Simulation summary

We ran r2SCAN on the vanadium carbide V4C3 (No. 139) and found that its E_form is -0.55 eV per atom.
We ran r²SCAN+rVV10 on the lithium yttrium zinc sulfide LiYZn2S4 (No. 164) and found that its E_form is -1.48 eV per atom.
When the titanium tantalum nitride Ti3Ta2N4 (No. 164) is calculated with r2SCAN, the E_form is -1.61 eV per atom.
When Ti6MnAs (Pm-3) is calculated with r2SCAN, the E_form is -0.31 eV per atom.
We ran r²SCAN+rVV10 on the strontium molybdenum oxide Sr2MoO5 (No. 14) and found that its E_form is -2.79 eV per atom.
When VNiC (P-1) is calculated with r2SCAN, the E_form is -0.31 eV per atom.
When the indium ruthenium oxide In2RuO5 (No. 2) is calculated with r2SCAN, the E_form is -1.47 eV per atom.
We ran r2SCAN on MgB2O3F2 (No. 4) and found that its E_form is -2.90 eV per atom.
When intermetallic YMgIr (No. 62) is calculated with r2SCAN, the E_form is -0.72 eV per atom.
We ran r2SCAN on NaTiSi2O6 pyroxene (No. 15) and found that its E_form is -2.96 eV per atom.
We ran r2SCAN on dhcp Co and found that its E_form is 0.02 eV per atom. When Co (β, fcc, Fm-3m) is measured, the formation enthalpy is 0.11 kcal/mol (298 K, relative to α hexagonal Co).
When Zr3N4 (Fd-3m) is calculated with r2SCAN, the E_form is -1.76 eV per atom.
We ran r2SCAN on the gold tin germanide AuSn5Ge (No. 8) and found that its E_form is 0.14 eV per atom.
We ran r2SCAN on the manganese aluminum oxide MnAlO3 (No. 62) and found that its E_form is -2.64 eV per atom.
When Cu2PF (No. 2) is calculated with r²SCAN+rVV10, the E_form is -0.82 eV per atom.
When ZnHfRuO6 (P21/c) is calculated with r2SCAN, the E_form is -1.93 eV per atom.
When the bismuth scandium tin oxide BiScSnO5 (No. 11) is calculated with r²SCAN+rVV10, the E_form is -2.38 eV per atom.
When the sodium copper oxide NaCuO2 (No. 227) is calculated with r²SCAN+U, the E_form is -1.08 eV per atom.
When the hafnium titanium nitride Hf2TiN4 (No. 194) is calculated with r2SCAN, the E_form is -1.79 eV per atom.
When the potassium titanium arsenide K2TiAs2 (No. 72) is calculated with r2SCAN, the E_form is -0.83 eV per atom.
We ran r²SCAN+rVV10 on the iron gallium oxide FeGa3O6 (No. 15) and found that its E_form is -2.01 eV per atom.
We ran r²SCAN+rVV10 on ZnSiP2 (No. 115) (treated as non-magnetic) and found that its E_form is -0.35 eV per atom. As measured, ZnSiP2 (I-42d) has a formation enthalpy of -123.9 kJ/mol.
We ran r²SCAN+U on the lanthanum copper iron oxide La2CuFeO6 (No. 148) and found that its E_form is -2.57 eV per atom.
We ran r²SCAN+rVV10 on the tungsten rhodium phosphide W3RhP2 (No. 11) and found that its E_form is -0.21 eV per atom.
We ran r2SCAN on the calcium gold oxide Ca2Au2O3 (No. 25) and found that its E_form is -1.87 eV per atom.
We ran r2SCAN on the gadolinium magnesium oxide Gd2Mg2O5 (No. 62) and found that its E_form is -3.27 eV per atom.
We ran r2SCAN on AlSi3N5 (Pm) (no spin) and found that its E_form is -1.29 eV per atom.
We ran r2SCAN on the scandium palladium germanide ScPd2Ge (No. 225) and found that its E_form is -0.79 eV per atom.
When Tl2TeO6 (No. 150) is calculated with r²SCAN+rVV10, the E_form is -1.02 eV per atom.
We ran r2SCAN on the indium niobium oxide InNbO3 (No. 9) and found that its E_form is -2.30 eV per atom.
When the copper nickel oxide Cu2NiO3 (No. 59) is calculated with r²SCAN+U, the E_form is -0.92 eV per atom.
When the platinum fluoride PtF2 (No. 14) is calculated with r2SCAN, the E_form is -0.86 eV per atom.